formula, symmetry, case, theory, remark, result
rhombohedral perovskite lanthanum gallate, -, "Sr(La), 1/8 substitution", r2SCAN, -, lattice constant a 5.537 Å; lattice constant c 13.32 Å; mean distance from the doped site to its 3 nearest neighbours 2.507 Å; change in volume per atom -0.030 %
CaScSe2, "R-3m, No. 166", -, LDA, doubtful: it includes the strain energy of another functional's geometry, energy of formation -1.90 eV per atom
Ac4CoCl5, "C2/m, No. 12", "Ac(i)⁰, 30-atom supercell", HSE06, doubtful, net spin moment of the cell 2.461 μB; largest spin moment on one atom 1.356 μB
UHg2, "P6/mmm, No. 191", "(11-20)-oriented surface, 5.1 Å thick", r2SCAN, -, net moment 1.23 μB per atom
CoPt2, "I4/mmm, No. 139", "(110)-oriented surface, 7.6 Å thick", GAM, -, net moment 0.99 μB per atom
HfTi2V2N5, "I4/mmm, No. 139", -, PBEsol, -, density of states within about 0.2 eV of the Fermi level 0.544 states/eV per atom; shear modulus (Hill average) 178.6 GPa; Young's modulus (Hill average) 446.6 GPa; elastic constant C11 547.8 GPa; elastic constant C12 243.8 GPa; elastic constant C13 124.9 GPa
Rb2CdFCl3, "Immm, No. 71", -, PBEsol, -, bulk modulus 26 GPa
HfSeH2, "R3m, No. 160", -, r2SCAN+D3(BJ), -, calculated widest gap near the Fermi level 0.798 eV; calculated gap between filled and empty levels 0.798 eV